We ran r2SCAN+rVV10 on Fm-3m MgO(100) on R-3m NaScO2(10-14) and found that its work of separation is 0.573 J/m², its minimum atom–atom distance between film and substrate is 2.28 Å and its interfacial dipole energy is 0.129 eV.
We ran r2SCAN+rVV10 on SrMg2Bi2(10-11) with an Ir3Si4(100) overlayer (remark: this method failed a lab check: work of separation) and found that its work of separation is 1.26 J/m².
We ran r2SCAN+rVV10 on RbLaSe2(10-14) with a Cu2HgGeS4(110) overlayer and found that its work of separation is 0.511 J/m², its minimum atom–atom distance between film and substrate is 2.35 Å and its interfacial dipole energy is 1.32 eV.
When RbHoSe2(11-20) with an AlAs(110) overlayer, lattice match 3 is calculated with r2SCAN+rVV10, the work of separation is 0.664 J/m², the minimum atom–atom distance between film and substrate is 2.47 Å and the interfacial dipole energy is 1.51 eV.
We ran r2SCAN+rVV10 on Si3Ge(210) [diamond structure (310)] with a WC(10-10) overlayer (remark: this method failed a lab check: work of separation) and found that its work of separation is 2.74 J/m².
When PtCoO2(01-12) with a TiO(20-1) overlayer is calculated with r2SCAN+rVV10, the work of separation is 3.28 J/m², the minimum atom–atom distance between film and substrate is 2.10 Å and the work function difference (TiO minus PtCoO2) is -2.17 eV.
We ran r2SCAN+rVV10 on Ba2ZnAs2(110) with a Sn(100) overlayer, lattice match 2 (remark: this method failed a lab check: work of separation) and found that its work of separation is 0.708 J/m².
We ran r2SCAN+rVV10 on I4/mcm Hf2Si(101) on Pnma Sb2Se3(101) (remark: this method failed a lab check: work of separation) and found that its work of separation is 2.30 J/m².
When Zr3GeO8(101) with a Nd2O2S(01-11) overlayer is calculated with r2SCAN+rVV10, the work of separation is 1.29 J/m², the minimum atom–atom distance between film and substrate is 2.03 Å and the interfacial dipole energy is 0.0633 eV.
We ran r2SCAN+rVV10 on P-3m1 Pr2O2S(0001) on R-3c Al2O3(0001) and found that its work of separation is 1.80 J/m², its minimum atom–atom distance between film and substrate is 1.78 Å and its interfacial dipole energy is -0.754 eV.
We ran r2SCAN+rVV10 on Fd-3m SrPd2(111) on P63/mmc C(0001) and found that its work of separation is 0.945 J/m², its minimum atom–atom distance between film and substrate is 2.29 Å and its work function difference (SrPd2 minus C) is -1.47 eV.
When Pb2OClF(010) with a ZnIn2Se4(100) overlayer is calculated with r2SCAN+rVV10, the work of separation is 0.861 J/m², the minimum atom–atom distance between film and substrate is 2.33 Å and the interfacial dipole energy is 0.730 eV.
When Ga2Te5(121) with a CuBr(110) overlayer, lattice match 3 is calculated with r2SCAN+rVV10, the work of separation is 0.291 J/m², the minimum atom–atom distance between film and substrate is 2.50 Å and the interfacial dipole energy is 0.317 eV.
We ran r2SCAN+rVV10 on AcOCl(001) with a KMnF3(100) overlayer and found that its work of separation is 0.465 J/m², its minimum atom–atom distance between film and substrate is 2.43 Å and its interfacial dipole energy is -1.61 eV.
When KAuO2(011) with a Cu(111) overlayer is calculated with r2SCAN+rVV10 (remark: this method failed a lab check: work of separation), the work of separation is 1.03 J/m².
We ran r2SCAN+rVV10 on GeSb2Te4(0001) with a Cs2SnCl6(111) overlayer and found that its work of separation is 0.194 J/m², its minimum atom–atom distance between film and substrate is 3.77 Å and its interfacial dipole energy is -0.210 eV.
When MgGeP2(110) with a Rb2O(111) overlayer is calculated with r2SCAN+rVV10, the work of separation is 0.389 J/m², the minimum atom–atom distance between film and substrate is 3.41 Å and the interfacial dipole energy is -2.78 eV.
We ran r2SCAN+rVV10 on I4/mmm Bi2O2Se(101) on Cmcm Ta3N5(023) and found that its work of separation is 1.02 J/m², its minimum atom–atom distance between film and substrate is 1.93 Å and its interfacial dipole energy is -1.61 eV.
We ran r2SCAN+rVV10 on NiAl(110) bonded to ZrO2(110) (polar orthorhombic hafnia type) (remark: this method failed a lab check: a work of adhesion's change between two substrates) and found that its work of separation is 1.68 J/m², its adhesion energy Wad (capped at twice the metal's surface energy) is 1.68 J/m² and its wetting angle θ is 99.1 degrees.
We ran r2SCAN+rVV10 on ThOTe(001) with a Ta(100) overlayer (remark: this method failed a lab check: work of separation) and found that its work of separation is 1.33 J/m².
When ZnSe(110) with a ScAl3N4(010) [wurtzite (11-20)] overlayer is calculated with r2SCAN+rVV10, the work of separation is 0.926 J/m², the minimum atom–atom distance between film and substrate is 1.96 Å and the interfacial dipole energy is -0.933 eV.
When Xe(111) with a SrZn2As2(0001) overlayer is calculated with r2SCAN+rVV10, the work of separation is 0.190 J/m², the minimum atom–atom distance between film and substrate is 4.34 Å and the interfacial dipole energy is 0.0999 eV.
We ran r2SCAN+rVV10 on I4/mmm Mn2Au(110) on Fm-3m Ni(111) and found that its work of separation is 3.53 J/m², its minimum atom–atom distance between film and substrate is 2.35 Å and its work function difference (Mn2Au minus Ni) is -0.447 eV.
When PbTe(110) with a RbNdS2(10-14) overlayer is calculated with r2SCAN+rVV10, the work of separation is 0.412 J/m², the minimum atom–atom distance between film and substrate is 2.89 Å and the interfacial dipole energy is -0.912 eV.
We ran r2SCAN+rVV10 on NbC(100) with a LaS(100) overlayer and found that its work of separation is 1.25 J/m², its minimum atom–atom distance between film and substrate is 2.64 Å and its work function difference (LaS minus NbC) is -1.76 eV.
When Cmc21 Si2N2O(110) on Fd-3m Si(110), fit 2 is calculated with r2SCAN+rVV10, the work of separation is 1.72 J/m², the minimum atom–atom distance between film and substrate is 1.77 Å and the interfacial dipole energy is -0.181 eV.
When Pnnm InS(100) on I-42d CuAlS2(101) is calculated with r2SCAN+rVV10, the work of separation is 0.324 J/m², the minimum atom–atom distance between film and substrate is 2.25 Å and the interfacial dipole energy is 0.281 eV.
When Nd2O2S(0001) with a Mo(111) overlayer is calculated with r2SCAN+rVV10 (remark: this method failed a lab check: work of separation), the work of separation is 1.78 J/m².
We ran r2SCAN+rVV10 on SnO2(100) with a Ba3P14(010) overlayer, lattice match 2 and found that its work of separation is 0.740 J/m², its minimum atom–atom distance between film and substrate is 2.61 Å and its interfacial dipole energy is -0.972 eV.
When Sr4P2O(001) with an AuSn(10-11) overlayer is calculated with r2SCAN+rVV10 (remark: this method failed a lab check: work of separation), the work of separation is 1.35 J/m².
We ran r2SCAN+rVV10 on Au(110) with a Hf3Ge2(100) overlayer, lattice match 3 and found that its work of separation is 3.82 J/m², its minimum atom–atom distance between film and substrate is 2.58 Å and its work function difference (Hf3Ge2 minus Au) is -1.64 eV.
When Ir(100) with a CoGe2(201) overlayer, lattice match 3 is calculated with r2SCAN+rVV10, the work of separation is 4.52 J/m², the minimum atom–atom distance between film and substrate is 2.42 Å and the work function difference (CoGe2 minus Ir) is -0.866 eV.